Relaxed structures from a DFT study of an extra Br atom in amorphous Ti35Si22N43

They can include metastable forms, forms that only their symmetry keeps from distorting, and reference structures, such as a clean host or a free molecule. Many lattices were held, and may come from another functional. Learned potentials proposed many of the starting structures, and made any amorphous part.

A cell of the glass after its guest was taken out (50 N, 26 Si and 40 Ti atoms), relaxed in r2SCAN:
116
Lattice="11.0478 -0.1079 -0.0498 -0.1122 11.6351 0.0535 -0.0484 0.055 11.3222" pbc="T T T"
Ti 1.94 10.94 0.082
N 3.832 10.165 0.218
N 8.593 0.8 0.275
N 8.063 7.376 0.405
Ti 5.893 3.224 0.482
Si 6.649 8.405 0.514
N 4.068 3.588 0.673
Si 10.789 4.818 0.707
N 5.186 1.169 0.959
Ti 3.273 1.798 1.062
N 9.062 4.836 1.083
Si 0.412 7.185 1.139
Si 3.628 5.091 1.377
Ti 10.335 9.298 1.673
Ti 9.618 0.699 1.858
Si 1.262 3.46 1.851
N 3.471 8.176 2.023
N 6.225 8.43 2.14
N 2.39 11.592 2.092
Ti 3.875 10.254 2.224
N 4.933 5.785 2.31
Ti 9.224 6.698 2.287
N 6.605 3.392 2.365
N 2.352 4.769 2.522
Si 4.898 7.472 2.648
Si 0.721 11.441 2.599
Ti 5.53 1.685 2.838
N 9.792 2.327 2.882
Ti 1.683 8.495 2.87
N 8.355 -0.04 3.042
Ti 8.632 3.952 3.005
N 3.726 2.075 3.196
Si 6.074 4.841 3.223
N 9.103 8.45 3.168
N 5.17 11.246 3.324
Ti 0.756 5.708 3.528
Si 0.377 1.964 3.634
N 0.43 10.055 3.688
N 9.693 5.621 3.949
Ti 7.151 8.177 3.923
Si 6.792 11.359 3.925
Ti 2.619 3.432 4.116
Ti 9.303 10.19 4.085
N 3.034 9.814 4.182
N 5.145 7.805 4.328
Ti 3.476 0.471 4.359
Ti 8.886 1.58 4.543
N 1.264 7.332 4.499
N 6.779 1.294 4.581
N 7.076 9.952 4.843
Ti 4.946 9.777 5.005
N 8.564 3.457 5.089
Ti 7.698 5.365 5.055
Ti 9.716 7.461 5.105
Ti 3.243 7.771 5.118
Si 1.527 10.135 5.094
N 1.118 4.355 5.215
Si 4.829 4.56 5.374
Ti 10.273 4.587 5.692
N 3.828 5.966 5.73
N 7.729 7.288 5.773
Si 5.722 1.325 5.951
N 9.652 9.519 5.983
N 4.615 11.534 6.01
Ti 0.878 2.529 6.208
Ti 5.657 7.062 6.276
Si 1.181 8.031 6.315
Si 9.63 11.382 6.415
Si 3.671 2.639 6.481
N 4.264 8.809 6.558
Ti 7.765 9.109 6.636
Ti 2.242 5.448 6.779
Si 1 11.566 6.982
Ti 8.421 2.938 7.089
N 6.916 1.359 7.248
N 10.51 3.209 7.181
Si 6.414 4.637 7.214
Si 10.877 6.423 7.412
Ti 8.39 6.472 7.734
Ti 4.535 10.529 7.682
Ti 10.405 8.994 7.77
N 6.457 10.156 7.845
Si 7.555 11.505 7.81
Ti 3.39 7.825 8.048
N 5.31 7.193 8.291
Ti 5.564 2.371 8.464
N 8.483 8.372 8.528
N 5.392 4.362 8.642
N 2.885 5.871 8.57
Si 2.051 10.106 8.62
Ti 2.821 0.932 8.87
Ti 10.204 4.307 8.918
N 4.666 0.456 9.017
Ti 6.367 8.572 9.11
N 8.211 0.126 9.328
N 8.92 2.914 9.276
Ti 7.325 4.184 9.453
N 8.758 5.738 9.7
Ti 4.759 5.948 9.784
Si 8.156 1.653 10.116
Ti 1.725 6.045 10.099
Si 10.773 10.238 10.111
N 6.567 2.354 10.194
Ti 9.504 7.814 10.245
Si 1.16 8.514 10.295
N 0.304 4.713 10.463
N 2.495 1.112 10.723
N 5.407 7.762 10.786
Si 8.127 10.913 10.886
Ti 5.031 11.492 10.899
N 6.459 5.029 11.063
N 6.65 10.062 11.059
N 9.393 9.8 11.194
Si 7.979 5.773 11.3
N 3.243 6.117 11.308
Ti 3.559 8.223 11.284

A cell of the glass with one added Br atom (1 Br, 50 N, 26 Si and 40 Ti atoms), relaxed in r2SCAN:
117
Lattice="11.0478 -0.1079 -0.0498 -0.1122 11.6351 0.0535 -0.0484 0.055 11.3222" pbc="T T T"
Ti 3.53 8.193 0.061
N 8.516 0.762 0.234
N 3.751 10.157 0.272
N 8.07 7.441 0.371
Ti 5.898 3.264 0.465
Si 6.633 8.439 0.513
N 4.081 3.61 0.685
Si 10.763 4.952 0.705
N 5.242 1.219 0.99
Si 0.488 7.315 0.99
N 9.022 4.949 1.111
Ti 3.342 1.838 1.197
N 0.078 11.345 1.22
Si 3.641 5.114 1.373
Ti 10.309 9.418 1.481
Ti 9.618 0.715 1.745
Si 1.219 3.511 1.777
N 3.479 8.206 2.054
N 2.627 0.038 2.244
Ti 9.313 6.771 2.223
N 6.233 8.433 2.155
Ti 3.871 10.271 2.239
N 6.647 3.444 2.345
N 4.924 5.811 2.335
N 2.332 4.775 2.464
Si 4.9 7.498 2.68
Si 0.859 11.58 2.75
Ti 5.623 1.724 2.824
N 9.792 2.34 2.801
Ti 1.671 8.541 2.862
N 8.378 -0.023 3.018
Ti 8.691 4.025 2.984
N 9.089 8.506 3.132
N 3.847 2.174 3.231
Si 6.083 4.861 3.214
N 5.18 11.253 3.327
Ti 0.716 5.66 3.444
Si 0.365 2.016 3.643
N 0.426 10.139 3.679
N 9.67 5.692 3.946
Si 6.806 11.361 3.91
Ti 7.118 8.233 3.967
Ti 9.333 10.234 4.023
Ti 2.564 3.442 4.063
N 2.991 9.762 4.234
Ti 3.453 0.529 4.315
N 1.449 7.257 4.258
N 5.129 7.838 4.364
N 6.806 1.312 4.545
Ti 8.897 1.639 4.485
N 7.081 9.977 4.858
N 8.555 3.501 5.025
Ti 9.606 7.582 5.019
Ti 4.897 9.822 5.02
Ti 7.763 5.371 5.072
Si 1.477 10.154 5.124
N 1.117 4.378 5.212
Ti 3.191 7.79 5.211
Si 4.869 4.585 5.355
N 3.885 5.982 5.744
N 7.698 7.325 5.813
Si 5.742 1.383 5.904
Ti 10.416 4.923 5.856
Si 0.887 7.236 6.041
N 9.687 9.558 5.96
N 4.632 11.596 5.952
Ti 0.753 2.588 6.165
Ti 5.634 7.11 6.312
Si 3.713 2.68 6.389
Si 9.624 11.414 6.397
N 4.156 8.895 6.595
Ti 7.801 9.138 6.714
Ti 2.409 5.32 6.817
Si 1.192 0.071 6.889
Ti 8.434 3.058 7.027
N 10.439 3.395 7.145
N 6.932 1.442 7.191
Si 6.427 4.724 7.232
Ti 0.073 9.254 7.317
Ti 4.512 10.673 7.646
Ti 8.354 6.449 7.72
Si 7.533 11.569 7.744
N 6.413 10.227 7.802
Si -0.075 6.778 8.14
Ti 3.259 7.928 8.059
N 5.247 7.292 8.304
Ti 5.576 2.441 8.424
N 5.391 4.417 8.646
N 2.968 5.98 8.584
N 8.12 8.274 8.595
Si 2.139 10.295 8.659
N 4.659 0.609 8.9
Ti 2.814 1.092 8.893
Ti 10.197 4.339 8.921
Ti 6.254 8.719 9.168
N 8.195 0.172 9.255
N 8.931 2.951 9.327
Br 1.489 3.391 9.512
Ti 7.348 4.228 9.455
N 8.739 5.735 9.716
Ti 4.786 6.018 9.761
Si 10.76 10.235 9.821
Ti 9.43 7.849 10.038
Si 8.119 1.666 10.092
Ti 1.771 6.053 10.074
Si 1.183 8.515 10.053
N 6.542 2.394 10.162
Ti 4.785 0.069 10.825
N 2.84 0.975 10.818
N 5.334 7.802 10.827
Si 8.086 10.895 10.774
N 9.399 9.781 10.914
N 6.638 10.03 10.988
N 6.436 5.082 11.057
Si 7.944 5.843 11.302
N 3.256 6.133 11.308
Ti 1.755 10.974 11.362

A cell of the glass after its guest was taken out (50 N, 26 Si and 40 Ti atoms), relaxed in r2SCAN:
116
Lattice="11.0478 -0.1079 -0.0498 -0.1122 11.6351 0.0535 -0.0484 0.055 11.3222" pbc="T T T"
N 8.542 0.768 0.235
N 3.786 10.229 0.226
N 8.072 7.442 0.374
Ti 5.915 3.265 0.461
Si 6.638 8.433 0.517
Si 10.79 4.931 0.649
N 4.094 3.618 0.654
N 5.206 1.203 0.954
Si 0.477 7.302 1.008
Ti 3.297 1.837 1.063
N 9.046 4.935 1.086
N 0.044 11.333 1.225
Si 3.654 5.117 1.367
Ti 10.305 9.406 1.484
Ti 9.615 0.728 1.767
Si 1.243 3.51 1.76
N 3.48 8.249 2.023
N 2.597 0.033 2.16
Ti 9.285 6.762 2.218
N 6.226 8.44 2.152
Ti 3.865 10.304 2.216
N 4.922 5.821 2.34
N 6.628 3.441 2.355
N 2.35 4.766 2.461
Si 4.883 7.513 2.673
Si 0.848 11.581 2.741
Ti 5.559 1.718 2.818
N 9.793 2.357 2.821
Ti 1.681 8.553 2.859
N 8.366 -0.01 3.023
Ti 8.669 4.022 2.977
N 9.087 8.501 3.129
N 3.781 2.154 3.193
Si 6.064 4.861 3.232
N 5.165 11.273 3.325
Ti 0.72 5.671 3.407
Si 0.369 2.022 3.643
N 0.421 10.142 3.673
N 9.668 5.684 3.923
Si 6.791 11.382 3.915
Ti 7.108 8.238 3.962
Ti 9.31 10.229 4.029
Ti 2.581 3.463 4.069
N 1.448 7.259 4.242
N 2.988 9.788 4.232
Ti 3.427 0.538 4.341
N 5.114 7.843 4.36
N 6.79 1.336 4.546
Ti 8.889 1.641 4.508
N 7.071 9.984 4.851
Ti 9.601 7.568 5.007
Ti 4.885 9.828 5.028
N 8.592 3.508 5.066
Ti 7.761 5.358 5.071
Si 1.469 10.166 5.118
N 1.109 4.388 5.169
Ti 3.177 7.796 5.222
Si 4.825 4.577 5.385
Ti 10.418 4.906 5.83
N 3.866 5.992 5.78
N 7.691 7.32 5.8
Si 5.733 1.394 5.918
Si 0.875 7.222 6.03
N 9.691 9.556 5.955
N 4.638 11.595 5.974
Ti 0.815 2.605 6.178
Ti 5.621 7.098 6.3
Si 9.626 11.419 6.406
Si 3.64 2.662 6.476
N 4.156 8.892 6.607
Ti 7.808 9.13 6.71
Si 1.216 0.084 6.893
Ti 2.371 5.312 6.859
Ti 8.482 3.023 7.059
N 6.932 1.426 7.201
N 10.549 3.42 7.206
Si 6.424 4.692 7.226
Ti 0.08 9.258 7.306
Ti 8.365 6.444 7.706
Ti 4.515 10.651 7.666
Si 7.533 11.553 7.748
N 6.42 10.205 7.812
Si -0.037 6.794 8.149
Ti 3.253 7.895 8.073
N 5.227 7.249 8.296
Ti 5.581 2.409 8.455
N 5.406 4.381 8.649
N 2.937 5.892 8.638
N 8.128 8.249 8.582
Si 2.148 10.29 8.671
Ti 2.852 1.078 8.894
Ti 10.207 4.391 8.906
N 4.691 0.53 9.04
Ti 6.258 8.649 9.129
N 8.189 0.17 9.262
N 8.973 2.945 9.322
Ti 7.374 4.219 9.447
N 8.737 5.747 9.709
Ti 4.763 5.987 9.78
Si 10.756 10.231 9.812
Ti 9.476 7.838 10.036
Si 8.158 1.674 10.091
Ti 1.732 6.108 10.124
Si 1.186 8.535 10.077
N 6.583 2.399 10.178
N 2.468 1.191 10.748
N 5.359 7.813 10.807
Si 8.121 10.907 10.782
N 9.395 9.768 10.906
Ti 5.012 11.514 10.911
N 6.636 10.083 11.039
N 6.447 5.077 11.055
Si 7.951 5.844 11.293
N 3.273 6.163 11.329
Ti 3.494 8.266 11.332
Ti 1.74 11.067 11.338

A cell of the glass after its guest was taken out (50 N, 26 Si and 40 Ti atoms), relaxed in r2SCAN:
116
Lattice="11.0478 -0.1079 -0.0498 -0.1122 11.6351 0.0535 -0.0484 0.055 11.3222" pbc="T T T"
Si 8.028 5.74 -0.01
N 3.309 6.1 0.019
N 8.636 0.769 0.235
N 3.861 10.188 0.222
N 8.096 7.398 0.397
Ti 5.904 3.227 0.493
Si 6.664 8.402 0.528
N 4.072 3.583 0.66
Si 10.787 4.803 0.763
N 5.192 1.168 0.98
Ti 3.277 1.8 1.068
N 9.059 4.861 1.098
Si 0.457 7.213 1.086
Si 3.63 5.085 1.375
Ti 10.23 9.266 1.585
Si 1.254 3.397 1.828
Ti 9.588 0.712 1.856
N 3.487 8.241 2.031
N 2.341 11.52 2.068
N 6.235 8.403 2.16
Ti 3.872 10.281 2.212
N 4.902 5.791 2.35
Ti 9.245 6.692 2.28
N 6.591 3.398 2.39
N 2.345 4.705 2.487
Si 0.66 11.395 2.538
Si 4.885 7.486 2.673
Ti 1.676 8.521 2.838
Ti 5.508 1.672 2.852
N 9.773 2.332 2.877
N 8.309 -0.045 3.025
Ti 8.633 3.972 3.037
N 3.709 2.028 3.208
N 9.066 8.454 3.165
Si 6.043 4.834 3.252
N 5.143 11.237 3.347
Ti 0.734 5.651 3.413
Si 0.343 1.908 3.631
N 0.393 10.035 3.657
Si 6.763 11.351 3.946
N 9.685 5.645 3.987
Ti 7.109 8.203 3.978
Ti 9.286 10.22 4.04
Ti 2.541 3.37 4.074
N 1.477 7.225 4.251
N 2.979 9.801 4.253
Ti 3.398 0.454 4.435
N 5.112 7.81 4.361
Ti 8.867 1.6 4.542
N 6.761 1.305 4.564
N 7.063 9.956 4.877
Ti 9.609 7.553 5.041
Ti 4.89 9.783 5.048
N 8.532 3.462 5.08
Ti 7.772 5.338 5.093
Si 1.437 10.109 5.107
N 1.114 4.325 5.194
Ti 3.203 7.754 5.212
Si 4.834 4.526 5.403
N 3.88 5.951 5.776
N 7.697 7.301 5.821
Si 5.729 1.362 5.949
Ti 10.452 4.902 5.881
Si 0.903 7.22 6.045
N 9.686 9.548 5.967
N 4.647 11.558 6.005
Ti 0.771 2.538 6.184
Ti 5.63 7.069 6.307
Si 9.625 11.405 6.402
Si 3.634 2.618 6.487
N 4.172 8.842 6.613
Ti 7.802 9.113 6.719
Ti 2.394 5.256 6.826
Si 1.248 0.034 6.888
Ti 8.492 3.004 7.065
N 6.941 1.403 7.223
N 10.545 3.382 7.217
Si 6.426 4.671 7.255
Ti 0.083 9.25 7.311
Ti 8.342 6.438 7.734
Ti 4.527 10.604 7.684
N 6.431 10.182 7.83
Si 7.544 11.529 7.772
Si -0.059 6.803 8.138
Ti 3.265 7.833 8.071
N 5.233 7.198 8.302
Ti 5.573 2.371 8.476
N 2.919 5.827 8.633
N 8.147 8.246 8.628
N 5.392 4.343 8.668
Si 2.164 10.234 8.665
Ti 2.869 1.038 8.883
Ti 10.221 4.351 8.994
N 4.712 0.495 9.051
Ti 6.253 8.607 9.131
N 8.206 0.134 9.287
N 8.931 2.922 9.268
Ti 7.345 4.184 9.473
N 8.752 5.707 9.719
Ti 4.752 5.948 9.787
Si 10.829 10.203 9.941
Ti 9.469 7.829 10.049
Si 8.175 1.65 10.098
Ti 1.692 5.989 10.126
Si 1.217 8.483 10.084
N 6.589 2.355 10.211
N 0.346 4.612 10.559
N 2.478 1.142 10.735
N 5.393 7.783 10.809
Si 8.163 10.896 10.822
Ti 5.071 11.5 10.914
N 9.445 9.773 11.034
N 6.463 5.035 11.085
N 6.681 10.063 11.073
Ti 3.526 8.212 11.313
Ti 1.895 11.003 11.35

A cell of the glass after its guest was taken out (50 N, 26 Si and 40 Ti atoms), relaxed in r2SCAN:
116
Lattice="11.0478 -0.1079 -0.0498 -0.1122 11.6351 0.0535 -0.0484 0.055 11.3222" pbc="T T T"
Si 8.03 5.847 -0.008
N 3.311 6.132 0.023
Ti 1.764 10.991 0.106
N 8.669 0.763 0.209
N 3.793 10.238 0.263
N 8.128 7.521 0.419
Ti 5.918 3.303 0.466
Si 6.638 8.466 0.524
N 4.081 3.628 0.647
Si 10.803 4.906 0.634
N 5.207 1.228 0.965
Ti 3.284 1.857 1.094
N 9.059 4.933 1.087
Si 0.484 7.262 1.051
N 10.932 10.873 1.161
Ti 9.969 9.094 1.282
Si 3.65 5.127 1.369
Ti 9.68 0.619 1.776
Si 1.262 3.528 1.757
N 3.404 8.269 2.058
N 6.175 8.471 2.147
Ti 3.867 10.29 2.244
N 2.366 11.536 2.191
N 4.914 5.84 2.338
Ti 9.278 6.616 2.337
N 6.614 3.457 2.358
N 2.363 4.776 2.483
N -0.052 10.406 2.601
Si 4.838 7.534 2.667
Ti 5.549 1.721 2.823
N 9.755 2.297 2.787
Ti 1.563 8.676 2.851
Ti 8.613 3.954 2.985
N 8.272 11.517 3.005
N 3.749 2.112 3.187
Si 6.069 4.892 3.232
N 9.078 8.387 3.19
N 5.181 11.282 3.319
Si 1.001 11.624 3.303
Ti 0.752 5.711 3.429
Si 0.358 2.16 3.576
Si 6.811 11.354 3.874
N 9.71 5.629 4.005
Ti 7.09 8.172 3.969
Ti 2.629 3.485 4.093
Ti 9.231 10.129 4.065
N 1.412 7.358 4.243
N 3.036 9.829 4.271
Ti 3.512 0.529 4.419
N 5.103 7.84 4.353
N 6.85 1.298 4.513
Ti 8.918 1.603 4.504
N 7.108 9.958 4.819
N 8.569 3.449 5.057
Ti 7.767 5.301 5.086
Ti 9.612 7.534 5.06
Ti 4.955 9.811 5.075
N 1.162 4.406 5.207
Ti 3.198 7.824 5.205
Si 1.573 10.356 5.199
Si 4.838 4.574 5.38
N 3.863 5.992 5.752
N 7.686 7.288 5.803
Si 5.78 1.397 5.884
Ti 10.468 4.945 5.882
Si 0.925 7.28 6.035
N 9.656 9.54 5.964
N 4.715 11.584 6.001
Ti 0.808 2.617 6.171
Ti 5.603 7.087 6.3
Si 9.643 11.415 6.386
Si 3.683 2.65 6.478
N 4.18 8.882 6.617
Ti 7.786 9.112 6.722
Ti 2.389 5.322 6.847
Si 1.323 0.138 7.018
Ti 8.499 3.046 7.064
N 6.951 1.454 7.179
N 10.559 3.421 7.213
Ti 0.125 9.338 7.25
Si 6.419 4.684 7.251
Ti 8.338 6.397 7.676
Ti 4.521 10.673 7.704
Si 7.543 11.572 7.723
N 6.429 10.223 7.812
Si -0.047 6.829 8.1
Ti 3.232 7.913 8.078
N 5.228 7.232 8.29
Ti 5.619 2.404 8.483
N 8.085 8.22 8.533
N 2.942 5.894 8.637
N 5.404 4.367 8.679
Si 2.187 10.29 8.73
Ti 10.226 4.433 8.907
Ti 2.858 1.076 8.992
N 4.708 0.555 9.103
Ti 6.21 8.646 9.12
N 8.167 0.225 9.241
N 9.001 2.984 9.332
Ti 7.396 4.246 9.471
N 8.749 5.781 9.723
Si 10.784 10.236 9.727
Ti 4.761 5.995 9.778
Ti 9.465 7.834 9.889
Si 8.202 1.709 10.101
Ti 1.736 6.116 10.109
Si 1.196 8.536 10.107
N 6.626 2.427 10.222
N 9.356 9.744 10.694
Si 8.135 10.928 10.724
N 2.393 1.177 10.828
N 5.374 7.835 10.805
Ti 5.035 11.512 10.957
N 6.472 5.127 11.08
N 6.654 10.126 11.067
Ti 3.491 8.273 11.335
